Simulation summary

r²SCAN+U predicts that triclinic Co<sub>6</sub>O<sub>5</sub>F<sub>7</sub> (space group P1) has a magnetisation of 0.062 T.

r2SCAN predicts that orthorhombic YSc<sub>2</sub>Se (space group Cmcm) has a magnetisation of 0.11 T and a spin polarisation at Fermi level of 36 %.

r2SCAN predicts that Ni15InAl4 (space group P4/mmm) has a magnetisation of 0.23 T and a spin polarisation at Fermi level of -62 %.

r2SCAN gives tetragonal HfFePd<sub>6</sub> (space group P4/mmm) a magnetisation of 0.43 T and a spin polarisation at Fermi level of -16 %.

r2SCAN predicts that orthorhombic YCo<sub>5</sub>Ge<sub>3</sub> (space group Cmcm) has a magnetisation of 0.57 T and a spin polarisation at Fermi level of -15 %.

r2SCAN predicts that trigonal YCrNpO<sub>6</sub> (space group P-31c) has a magnetisation of 0.40 T.

r2SCAN predicts that cubic ScZrCuGa (space group F-43m) has a magnetisation of 0.16 T and a spin polarisation at Fermi level of -37 %.

r2SCAN predicts that tetragonal Sc<sub>4</sub>Mg<sub>3</sub>Ga (space group P4/mmm) has a magnetisation of 0.053 T and a spin polarisation at Fermi level of 11 %.

r²SCAN+rVV10 predicts that K₂NaPuBr₆ (space group P2₁/c, no. 14) has a magnetisation of 0.18 T.

r²SCAN+U predicts that tetragonal Ag<sub>2</sub>FeF<sub>6</sub> (space group P4<sub>2</sub>/mnm) has a magnetisation of 0.37 T and a spin polarisation at Fermi level of 100 %.

r2SCAN predicts that Fe4RhAu (space group F-43m) has a magnetisation of 1.78 T and a spin polarisation at Fermi level of -53 %.

r2SCAN gives orthorhombic YFeIr (space group Imma) a magnetisation of 0.60 T and a spin polarisation at Fermi level of -30 %.

r2SCAN gives tetragonal La<sub>4</sub>CoZn<sub>3</sub> (space group P4/mmm) a magnetisation of 0.062 T and a spin polarisation at Fermi level of -1 %.

r²SCAN+U predicts that monoclinic NaPuO(PO<sub>4</sub>) (space group C2/c) has a magnetisation of 0.40 T.

r²SCAN+rVV10 gives Ag3Hg2Cl8 (space group C2/m) a magnetisation of 0.016 T and a spin polarisation at Fermi level of -49 %.

r2SCAN predicts that cubic Laves phase GdPt<sub>2</sub> has a magnetisation of 1.47 T and a spin polarisation at Fermi level of 15 %. Experimentally, GdPt2 (Fd-3m) has a saturation moment per atom of 2.26 μB.

r2SCAN predicts that KCu3O2(AsO4)2 (space group C2/m) has a magnetisation of 0.11 T.

r2SCAN predicts that tetragonal CrNi<sub>12</sub>Pt<sub>3</sub> (space group P4/mmm) has a magnetisation of 0.58 T and a spin polarisation at Fermi level of -57 %.

r2SCAN predicts that hexagonal Ba<sub>3</sub>Ga<sub>2</sub>Al<sub>4</sub> (space group P-6m2) has a magnetisation of 0.004 T and a spin polarisation at Fermi level of 19 %.

r2SCAN gives tetragonal Rb<sub>2</sub>IrBr<sub>2</sub>F<sub>4</sub> (space group I4/mmm) a magnetisation of 0.057 T.

r²SCAN+U gives tetragonal Li<sub>2</sub>CeAmMo<sub>4</sub>O<sub>16</sub> (space group P-4) a magnetisation of 0.26 T and a spin polarisation at Fermi level of 100 %.

r2SCAN gives Pd6PtAu (space group C2/m) a magnetisation of 0.25 T and a spin polarisation at Fermi level of -63 %.

r²SCAN+rVV10 predicts that triclinic C<sub>6</sub>H<sub>16</sub>CoN<sub>10</sub>O<sub>8</sub> (space group P-1) has a magnetisation of 0.10 T.

r²SCAN+rVV10 gives CsMnUS4 (space group P21/m) a magnetisation of 0.38 T and a spin polarisation at Fermi level of 100 %.

r2SCAN predicts that orthorhombic TaNiRuPd (space group Pmmm) has a magnetisation of 0.12 T and a spin polarisation at Fermi level of -50 %.

r2SCAN predicts that monoclinic Ba<sub>2</sub>Sr<sub>3</sub>Ga<sub>2</sub> (space group C2/m) has a magnetisation of 0.012 T and a spin polarisation at Fermi level of -63 %.

r²SCAN+U gives NaNi3(CO3)4 (space group R32) a magnetisation of 0.30 T and a spin polarisation at Fermi level of 100 %.

r2SCAN predicts that monoclinic Ra<sub>2</sub>EuUO<sub>6</sub> (space group P2<sub>1</sub>/c) has a magnetisation of 0.46 T and a spin polarisation at Fermi level of 100 %.

r2SCAN predicts that orthorhombic Ti<sub>6</sub>WCo<sub>5</sub> (space group Cmmm) has a magnetisation of 0.22 T and a spin polarisation at Fermi level of 61 %.

r2SCAN predicts that monoclinic Y<sub>2</sub>CoSi<sub>2</sub> (space group C2/m) has a magnetisation of 0.16 T and a spin polarisation at Fermi level of 27 %.

r2SCAN gives tetragonal LaY<sub>2</sub>In (space group I-4m2) a magnetisation of 0.16 T and a spin polarisation at Fermi level of 22 %.

r²SCAN+U gives rhombohedral RbCrF<sub>6</sub> (space group R-3) a magnetisation of 0.098 T.